DFT results

Crystal; Space group; System; Theory; Average volume per atom [A^3/atom]
Re2RuPtSi2; Pmn21; -0.8% biaxial strain in the (010) plane; MACE-MPA-0 (machine-learned potential); 13.8